Within r2SCAN+D3(BJ), ordered W<sub>0.5</sub>Mo<sub>0.5</sub>Pt [P4/mmm, No. 123] is found to have a density of states within about 0.4 eV of the Fermi level of 0.724 states/eV per atom. A neutral carbon interstitial defect (C<sub>i</sub>) in PdPtSn [P31m, No. 157] (periodic cell with 27 atoms) was studied in GAM, where its density of states within about 0.4 eV of the Fermi level equals 0.269 states/eV per atom.